{"formula": "1T-hafnium(IV) selenide", "sg": "P-3m1, trigonal", "xc": "r2SCAN+rVV10", "computed excess of a free layer's least direct gap over its band gap [eV]": 0.85, "depth of a free layer's highest filled level below the vacuum's [eV]": 5.89, "step in the vacuum level across a free layer [eV]": 0.00, "computed excess of a free layer's band gap over the crystal's [eV]": 0.16, "net moment of a free layer [μB per nm²]": 0}
{"formula": "1T-TiS2", "sg": "P-3m1", "xc": "r2SCAN+rVV10", "computed excess of a free layer's least direct gap over its band gap [eV]": 0.33, "depth of a free layer's highest filled level below the vacuum's [eV]": 6.09, "step in the vacuum level across a free layer [eV]": 0.00, "computed excess of a free layer's band gap over the crystal's [eV]": 0.16, "net moment of a free layer [μB per nm²]": 0}
{"formula": "Sn2Sb2Te5", "sg": "P-3m1", "xc": "vdW-DF-cx", "computed excess of a free layer's least direct gap over its band gap [eV]": 0.07, "depth of a free layer's highest filled level below the vacuum's [eV]": 4.816, "step in the vacuum level across a free layer [eV]": 0.00, "computed excess of a free layer's band gap over the crystal's [eV]": 0.49, "net moment of a free layer [μB per nm²]": 0}